First-principles data

At the r2SCAN with HSE06 band edges level, the Al_Hf defect in HfTiO4 (hafnium titanate) (space group #13) (remark: further charges may be stable) shows a (0/−) charge transition level above the VBM of 0.88 eV and a (0/−) charge transition level below the CBM of 3.95 eV.
At the r2SCAN with HSE06 band edges level, the F_O defect in BaBi2B4O10 (space group #14) (Wyckoff position 4e at (0.44, 0.12, 0.41)) shows a (+/0) charge transition level above the VBM of 3.48 eV and a (+/0) charge transition level below the CBM of 1.22 eV.
When BN (cubic, F-43m) is measured, the defect level below the conduction band is 0.32 eV (single crystal, for S, donor, activation energy). At the HSE06 hybrid DFT level, the S_N defect in hexagonal boron nitride (remark: The perfect crystal gains by a distortion that a defect or a carrier set off in another calculation, so it is probably unstable at 0 K, and these numbers are for the undistorted form) shows a (+/0) charge transition level above the VBM of 4.06 eV, a (+/0) charge transition level below the CBM of 0.82 eV, a (0/−) charge transition level above the VBM of 4.68 eV and a (0/−) charge transition level below the CBM of 0.19 eV.
According to r2SCAN+rVV10 with HSE06 band edges, the Ga_Al defect in Sr2GaAlSe5 (space group #36) has a (+/0) charge transition level above the VBM of 0.23 eV, a (+/0) charge transition level below the CBM of 2.04 eV, a (0/−) charge transition level above the VBM of 1.96 eV and a (0/−) charge transition level below the CBM of 0.30 eV.
According to r2SCAN with HSE06 band edges, Al on Zr's site in KCuZrSe3 (space group Cmcm) has a (0/−) charge transition level above the VBM of 0.00 eV and a (0/−) charge transition level below the CBM of 1.01 eV.
According to r2SCAN with HSE06 band edges, the F_S defect in AgHg2BS4 (space group #31) (4b site (0.21, 0.68, 0.58)) has a (+/−) charge transition level above the VBM of 1.12 eV and a (+/−) charge transition level below the CBM of 0.52 eV.
According to r2SCAN with HSE06 band edges, S on Ge's site in K3Ge(OH)S3·H2O (space group P-1) (remark: further charges may be stable) has a (2+/0) charge transition level above the VBM of 1.54 eV, a (2+/0) charge transition level below the CBM of 2.74 eV, a (0/2−) charge transition level above the VBM of 2.83 eV and a (0/2−) charge transition level below the CBM of 1.44 eV.
According to r2SCAN with HSE06 band edges, Li on Zn's site in Zn3P2S8 (space group P-4n2) (site 2a at 0 0 0) (remark: further charges may be stable) has a (0/−) charge transition level above the VBM of 0.64 eV and a (0/−) charge transition level below the CBM of 2.82 eV.
According to HSE06 hybrid DFT, Mo on V's site in ScVO2(SeO3)2 (space group P21/c) has a (+/0) charge transition level above the VBM of 2.44 eV and a (+/0) charge transition level below the CBM of 1.52 eV.
According to HSE06 hybrid DFT, the F_O defect in NZP-type BaZr4(PO4)6 (frac. coords [0.07, 0.22, 0.7], Wyckoff symbol 18f) has a (+/−) charge transition level above the VBM of 4.28 eV and a (+/−) charge transition level below the CBM of 2.15 eV.
At the r2SCAN+rVV10 with HSE06 band edges level, the V_Ag defect in Ag2CdSnSe2S2 (space group #42) shows a (0/−) charge transition level above the VBM of 0.05 eV and a (0/−) charge transition level below the CBM of 0.86 eV.
At the r2SCAN+rVV10 with HSE06 band edges level, the La_Hg defect in Rb2Hg2SnTe4 (space group #12) shows a (+/0) charge transition level above the VBM of 0.74 eV and a (+/0) charge transition level below the CBM of 0.00 eV.
At the r2SCAN with HSE06 band edges level, the Si_P defect in chalcopyrite-type BeSiP2 shows a (0/−) charge transition level above the VBM of 0.86 eV and a (0/−) charge transition level below the CBM of 1.01 eV.
At the r2SCAN with HSE06 band edges level, Ga vacancy in AgCd2GaS4 (space group Pmn21) (remark: further charges may be stable) shows a (−/2−) charge transition level above the VBM of 1.76 eV, a (−/2−) charge transition level below the CBM of 0.46 eV, a (2−/3−) charge transition level above the VBM of 1.84 eV and a (2−/3−) charge transition level below the CBM of 0.38 eV.
At the HSE06 hybrid DFT level, Cl on S's site in Mg2SeS (space group R-3m) shows a (+/0) charge transition level above the VBM of 2.88 eV and a (+/0) charge transition level below the CBM of 0.02 eV.
At the r2SCAN with HSE06 band edges level, the Cl_O defect in Mg5ZnO6 (space group #12) (8j, frac. coords. 0.25 0.17 0.25) shows a (+/0) charge transition level above the VBM of 5.46 eV and a (+/0) charge transition level below the CBM of 0.04 eV.
According to r2SCAN with HSE06 band edges, the Pb_Bi defect in CaBi2Ta2O9 (calcium bismuth tantalate) (space group #36) has a (+/−) charge transition level above the VBM of 1.28 eV and a (+/−) charge transition level below the CBM of 2.97 eV.
According to HSE06 hybrid DFT, Ta on Al's site in CaAlTaO5 (space group C2/c) (remark: further charges may be stable) has a (2+/0) charge transition level above the VBM of 4.47 eV and a (2+/0) charge transition level below the CBM of 1.07 eV.
According to r2SCAN with HSE06 band edges, the V_Si defect in orthorhombic barium disilicide (on the 4c site with fractional coordinates (0.41, 0.25, 0.59)) has a (2+/+) charge transition level above the VBM of 0.26 eV, a (2+/+) charge transition level below the CBM of 1.02 eV, a (+/0) charge transition level above the VBM of 0.56 eV and a (+/0) charge transition level below the CBM of 0.72 eV.
According to r2SCAN meta-GGA, the C_O defect in A-type lanthanum oxide (remark: the host may rearrange around C_O(+2)) has a (2+/0) charge transition level above the VBM of 2.18 eV.
At the HSE06 hybrid DFT level, the Zr_Y defect in NaYRuH6 (space group #216) shows a (+/0) charge transition level above the VBM of 3.70 eV and a (+/0) charge transition level below the CBM of 0.25 eV.
At the r2SCAN+rVV10 with HSE06 band edges level, the Mg_Ga defect in InGa3As4 (space group #215) shows a (0/−) charge transition level above the VBM of 0.03 eV and a (0/−) charge transition level below the CBM of 0.97 eV.
According to PBE0, the (H_i + Ti_Hf) complex in monoclinic hafnium oxide has a (+/0) charge transition level above the VBM of 3.71 eV, a (0/2−) charge transition level above the VBM of 4.78 eV and a (2−/3−) charge transition level above the VBM of 5.88 eV.
According to r2SCAN with HSE06 band edges, the Al_Hf defect in Hf3TiO8 (space group #2) (Wyck. 2i, x/a = 0.22, y/b = 0.29, z/c = 0.48) has a (+/−) charge transition level above the VBM of 1.12 eV and a (+/−) charge transition level below the CBM of 3.46 eV.